formula  space group  system  functional  result
Ag2ZnZr2F14  C2/m, no. 12  (100)-oriented surface, outermost layer F (out of AgF3), subsurface AgF2 (out of AgF3) and Zr  DFT-r2SCAN  Ag magnetic moment (topmost sites, within atomic spheres) 0.42 μB
Rb2MnTe2  Ibam, no. 72  (130)-oriented surface, outermost layer Rb, subsurface half a layer of Te and RbTe  r2SCAN+rVV10  Mn magnetic moment (topmost sites, within atomic spheres) 4.30 μB
GdCuGe  P63/mmc  (0001) surface, ending in half a plane of Gd over CuGe  DFT-r2SCAN  Gd magnetic moment (topmost sites, within atomic spheres) 7.11 μB
BaLaCuO2(BO3)  P4bm  (100) surface, ending in half a plane of O over O  DFT-r2SCAN  Cu magnetic moment (topmost sites, within atomic spheres) 0.47 μB